{"compound": "GaMe3 adsorbed on bare cubic TaN(100), distorted", "system": "coverage 0.65 per nm², intact", "method": "RPA@PBEsol//r2SCAN+rVV10", "remark": "not checked against measurements; the thin slab distorts; the surface is metastable, as it has a lower form", "adsorption energy (negative if bound) [eV]": -1.38}
{"compound": "rutile GeO2", "system": "oxygen vacancies, defect charge +2, conc. 1E20 cm-3, w/o free-carrier scattering, directional avg.", "method": "HSE06 (partly with r2SCAN force constants) + T-matrix and Boltzmann transport", "remark": "the same calculation in r2SCAN missed its lab check on dopants that give free carriers; the defect's scattering is probably a little low; a lower structure may have been missed; this charge state may not be the stable one", "lattice thermal conductivity at 300 K (free paths limited by boundaries to 20 nm) [W/(m K)]": 13.1, "lattice thermal conductivity at 300 K (free paths limited by boundaries to 100 nm) [W/(m K)]": 22.0, "lattice thermal conductivity at 300 K (free paths limited by boundaries to 1000 nm) [W/(m K)]": 32.8}
{"compound": "amorphous multicomponent oxide with In, Ga and Zn cations in a mole ratio of 2:1:1", "system": "O atom (of a hydroxyl; neighbours Ga at 1.92 Å (which has 5 O), Zn at 2.03 Å (5 O), In at 2.35 Å (4 O); H at 0.975 Å; 0.98 Å from the defect) at interstitial H (charge -1; as a hydroxyl; nearest metals Ga at 2.4 Å, Zn at 2.6 Å, Ga at 2.6 Å, Ga at 2.6 Å and In at 2.9 Å)", "method": "HSE06 ΔSCF on r2SCAN geometries", "remark": "a learned potential made the glass; the structure isn't a minimum in HSE06; metals trap two of the electrons, and in HSE06 such forms are almost never as stable as charge +1; includes a lasting rearrangement of the glass; without the cell's charged background, about 0.2 eV higher per unit of positive charge", "core-level O 1s binding-energy shift (relative to its element's mean in the defect-free film) [eV]": 2.52}
{"compound": "N/F co-substituted rutile TiO2 (1 N and 1 F per 8 f.u., each replacing one O)", "system": "lowest-energy configuration in the search, zero-stress geometry, symmetry Cm", "method": "HSE06 on r2SCAN+rVV10 geometries", "remark": "not checked against measurements", "calculated band gap [eV]": 3.20}
{"compound": "the gas-phase dissociative electron attachment e⁻ + GaBr3(NHMe2) → GaBr3⁻ + HNMe2", "method": "PBE0-D3(BJ)//ωB97X-D3(BJ)", "remark": "not checked against measurements", "thermochemical threshold energy at 0 K [eV]": -0.53}
{"compound": "aqueous [Ru(NH3)3(H2O)3]²⁺", "system": "octahedral, singlet", "method": "B3LYP-D4/C-PCM with 12 explicit outer waters", "mean bond length from Ru to ammonia [Å]": 2.113, "mean bond length from Ru to water [Å]": 2.198, "number of hydrogen bonds donated to the outer waters": 9, "number of hydrogen bonds accepted from the outer waters": 3}
{"compound": "rutile TiO2", "space_group": "P4_2/mnm", "system": "tungsten incorporated on the titanium sublattice, charge +1, spin 1/2, about D2h symmetry, nucleus: Ti with 6 O at 1.93 to 1.99 Å, 2.98 Å from the atom with the most spin, mean of 2 alike", "method": "HSE06", "remark": "hardly checked against measurements for such a metal", "isotropic ⁴⁷Ti hyperfine coupling a [MHz]": -8.22, "axial ⁴⁷Ti hyperfine coupling b (A∥ = a + 2b) [MHz]": -0.22}
{"compound": "amorphous WO3 with 4.1 OH per nm² (a model of tungsten's native oxide)", "system": "reaction O-H* + RuO4 → O* and (RuO4·H)*, 1.46 nm² cell", "method": "optB88-vdW//r2SCAN+rVV10", "remark": "not checked against measurements; one patch of a glass that a learned potential made", "reaction energy (from the separated reactants to the adsorbed products) [eV]": 0.41}
{"compound": "Cu native-oxide surrogate, Cu2O(100) with 5.6 bridging OH per square nanometer", "system": "reaction C3H9Si* + H2O → C3H10OSi + H* at a full inhibitor layer of (dimethylamino)trimethylsilane (bound by SiMe3(NMe2) + H* → SiC3H9* + C2H7N; 2.8 per nm²), lateral cell area: 1.43 nm²", "method": "r2SCAN+rVV10", "Si-O distance at the transition state (a bond that the reaction forms) [Å]": 2.02, "H-O distance at the transition state (a bond that the reaction forms) [Å]": 1.07, "O-H distance at the transition state (a bond that the reaction breaks) [Å]": 1.41, "Si-O distance at the transition state (a bond that the reaction breaks) [Å]": 1.87, "lower bound on the transition state's imaginary frequency [cm-1]": 329}
{"compound": "clean tungsten (110) surface", "system": "MoF6 adsorbed, lateral cell area: 1.13 nm²", "method": "r2SCAN+rVV10", "change in the cell's dipole moment on adsorption (positive if its positive end points outward) [e Å]": -0.63, "change in work function on adsorption [eV]": 1.02, "zero-point correction to the adsorption energy [eV]": -0.02, "harmonic entropy of adsorption (250 °C, 1 bar) [J/(mol K)]": -160}
{"compound": "clean Al(110) surface after uptake of 6.7 O atoms/nm²", "system": "reaction 1/2 O2(g) → O(surface), lateral cell area of 0.90 nm²", "method": "RPBE//r2SCAN+rVV10", "remark": "r2SCAN+rVV10 missed its lab check; a rebuilt layer, which a real surface needn't reach", "mean reaction energy (from zero up to this coverage) [eV]": -4.08, "mean reaction energy (from 4.4 per nm² up to this coverage) [eV]": -4.36}
{"compound": "the gas-phase dissociative electron attachment e⁻ + AsCl2(OtBu) → AsCl(OtBu) + Cl⁻", "method": "PBE0-D3(BJ)//ωB97X-D3(BJ)", "remark": "not checked against measurements", "thermochemical threshold energy at 0 K [eV]": -0.21}
{"compound": "a vacancy of O at the 180° domain wall on (11-20) in R3c LiNbO3", "system": "the Y wall, charge +2, defect at (0.625, 0.875, 0.25) of the non-polar parent's rhombohedral cell, one defect per 82 Å² of wall", "method": "HSE06 on r2SCAN+rVV10 geometries", "remark": "not checked against measurements; uncorrected for its images' field, which can attract the wall", "binding energy to the wall (positive if they attract) [eV]": 0.174, "size of its energy difference between the two domains [eV]": 0.032}
{"compound": "non-crystalline In-Zn oxide of metal composition In:Zn = 1:3", "system": "In atom (neighbours O at 2.08, 2.09, 2.15, 2.16 and 2.33 Å; nearest metal Zn at 3.11 Å; 3.46 Å from the defect) at interstitial H (charge 0; as H on metal; nearest metals Zn at 1.7 Å, Zn at 1.8 Å, Zn at 2.5 Å, Zn at 2.8 Å and Zn at 2.8 Å)", "method": "LAK on r2SCAN geometries", "remark": "a learned potential made the glass; the structure isn't a minimum in HSE06; the isotropic part lacks core polarization; this form is never the stable one in HSE06", "isotropic ¹¹⁵In hyperfine coupling [MHz]": -37.5, "principal ¹¹⁵In hyperfine value (smallest in size) [MHz]": -36.9, "principal ¹¹⁵In hyperfine value (middle in size) [MHz]": -37.2, "principal ¹¹⁵In hyperfine value (largest in size) [MHz]": -38.3}
{"compound": "Ce-doped antipolar orthorhombic Pbca HfO2 with 6.25% of the cation sites occupied by Ce", "system": "-1% biaxial strain relative to the polar phase's (001) plane, lowest-energy orientation for this phase, one Hf30Ce2O64 SQS cell", "method": "LDA", "remark": "not checked against measurements", "shortest edge of the pseudocubic cell [Å]": 4.956, "middle edge of the pseudocubic cell [Å]": 5.056, "longest edge of the pseudocubic cell [Å]": 5.148}
{"compound": "Os", "space_group": "P6_3/mmc", "system": "free-standing [2-1-10] NW (diameter 2.12 nm), 69 atoms per unit cell", "method": "r²SCAN", "density of states at the Fermi level [states/(eV atom)]": 0.827}
{"compound": "wurtzite ZnO alloyed with Be at 16.7% of the cation sites", "system": "0 GPa, Zn40Be8O48 quasirandom supercell, single configuration", "method": "HSE06", "remark": "not checked against measurements", "electromechanical coupling kt² [%]": 5.0}
{"compound": "transition state for diffusion of N into the Si-terminated tetragonal MoSi2(112) surface", "system": "between the most stable adsorbed and absorbed (≤ 2.15 Å deep) states of N, at 1.2 atoms/nm²", "method": "rev-vdW-DF2", "vibrational frequency of N in the fixed host (lower of two modes across the path) [cm⁻¹]": 287, "vibrational frequency of N in the fixed host (higher of two modes across the path) [cm⁻¹]": 759}
{"compound": "gaseous BH(PH3)", "system": "name: hydrido(phosphine)boron", "method": "ωB97X-D3(BJ)", "zero-point energy [eV]": 1.000, "lowest harmonic wavenumber [cm-1]": 266, "highest harmonic wavenumber [cm-1]": 2731}
{"compound": "amorphous Si3N4 with 4.3 NH2 and 4.3 NH per nm²", "system": "bis(2,4-dimethylpentadienyl)ruthenium adsorbed, 1.16 nm² cell, gas at 10 Pa", "method": "transition-state theory on optB88-vdW//r2SCAN+rVV10", "remark": "not checked against measurements; one patch of a glass that a learned potential made; the slab has a lower form", "log10 of the equilibrium fractional coverage by the intact molecule, ignoring reactions (250 °C)": -4.8}
{"compound": "4H-SiC", "space_group": "P63mc", "system": "Cu migration by the interstitial mechanism, path: the lowest for long-range travel, charge +1", "method": "HSE06", "remark": "not checked against measurements", "migration barrier [eV]": 1.69}
{"compound": "OH-terminated amorphous HfO2 (6.7 OH nm⁻²)", "system": "reaction HfCp2Cl2 → HfC10H10Cl* + Cl* (HfCp2Cl2 = dichlorobis(cyclopentadienyl)hafnium), lateral cell area: 1.19 nm²", "method": "optB88-vdW//r2SCAN+rVV10", "remark": "r2SCAN+rVV10 missed its lab check on barriers; one patch of a glass that a learned potential made; the saddle covers only part of the step", "activation barrier (from the adsorbed state) [eV]": 1.18, "transition-state energy (relative to the separated reactants) [eV]": -0.32}
{"compound": "pristine rutile SnO2(110)", "system": "reaction Sn(acac)* + Hacac(g) → Sn(acac)2* + H* (on O) at a top Sn atom (originally bonded to 5 O), lateral cell area of 1.29 nm²", "method": "r2SCAN+rVV10", "remark": "not checked against measurements; a state may be metastable; sensitive to the slab's thickness", "reaction energy of the ligand's uptake [eV]": -0.22}
{"compound": "CH2NH2* dissociation to CHNH2* + H* on the (110) face of the γ phase of TiAl, Al-terminated", "method": "rev-vdW-DF2", "remark": "this method missed its lab check", "activation barrier from the adsorbed reactant [eV]": 0.93}
{"compound": "H-terminated Si(001)-(2×1)", "system": "reaction Si3H8(g) + H* → Si2H5* + SiH4(g) (exchange with a surface group; the molecule's Si atom gives one of its own H atoms to the leaving group, and takes the surface's) at a surface Si atom, 2.36 nm² slab cell", "method": "HSE06-D3(BJ)//r2SCAN+rVV10", "remark": "not checked against measurements", "activation barrier (from the adsorbed state) [eV]": 1.60, "transition-state energy (relative to the separated reactants) [eV]": 0.94, "reverse barrier (from the adsorbed products) [eV]": 1.72, "overall barrier (largest rise from any state to a later one, desorption included) [eV]": 1.60}
{"compound": "[Cu(HS)(H2O)](aq)", "system": "linear, singlet; ligand, in any protonation state: sulfide", "method": "ωB97M-V/SMD//B3LYP-D4 with no outer waters", "intrinsic atomic orbital charge on Cu [e]": 0.62, "intrinsic atomic orbital charge on the HS ligand [e]": -0.72, "intrinsic atomic orbital charge on the water ligand [e]": 0.10, "intrinsic atomic orbital charge on the most positive H [e]": 0.444}
{"compound": "glassy InGaZnO4", "system": "O atom (bonded to 3 In and 1 Ga; to 2 In and 1 Ga without the defect; 2.97 Å from the defect) at interstitial H (charge -1; as H on metal; nearest metals Ga at 1.6 Å, In at 2.1 Å, In at 2.7 Å, Zn at 3.3 Å and In at 3.4 Å)", "method": "r²SCAN", "remark": "such values missed their lab check; a learned potential made the glass; usually not the lowest form at this charge", "quadrupole coupling C_Q of ¹⁷O [MHz]": 3.39, "field-gradient asymmetry η": 0.04}
{"compound": "interstitially incorporated Fe in amorphous SiO2", "system": "q = -1 e, Fermi level in mid-gap, arithmetic mean over the global-minimum sites of the cells", "method": "r2SCAN+rVV10 on r2SCAN geometries", "remark": "not checked against measurements; a learned potential made the glass", "solution energy (against bulk Fe) [eV]": 5.27, "solution energy (against a free Fe atom) [eV]": 0.38}
{"compound": "the Σ3 (110) twist grain boundary in CsCl-type IrAl", "method": "r²SCAN", "remark": "not checked against measurements", "work of separation [J/m²]": 3.18}
{"compound": "amorphous multicomponent oxide with In, Ga and Zn cations in a mole ratio of 2:1:2", "system": "O atom (bonded to 2 In and 2 Zn; 2.79 Å from the defect) at interstitial H (charge +1; as a hydroxyl; nearest metals Zn at 2.5 Å, Zn at 2.6 Å, In at 2.8 Å, Zn at 2.9 Å and Zn at 3.0 Å)", "method": "HSE06 on r2SCAN geometries", "remark": "such values missed their lab check; a learned potential made the glass", "quadrupole coupling C_Q of ¹⁷O [MHz]": 1.54}
{"compound": "N1 Ti1", "space_group": "Fm-3m", "system": "tungsten diffusion by exchange with a vacancy, substitutional on the Ti site, paired with V_Ti", "method": "RPBE on r2SCAN geometries", "remark": "the same calculation in r2SCAN missed its lab check", "activation energy of diffusion at a fixed vacancy concentration [eV]": 3.85}
{"compound": "silylation channel of the gas-phase RhCl(CO)2 + SiH2Cl2 reaction leading to Rh(SiHCl2)(CO)2 + HCl", "method": "ωB97M-V//ωB97X-D3(BJ)", "Eckart tunneling factor at the highest transition state (100 °C)": 1, "Eckart tunneling factor at the highest transition state (200 °C)": 1, "Eckart tunneling factor at the highest transition state (300 °C)": 1, "Eckart tunneling factor at the highest transition state (400 °C)": 1}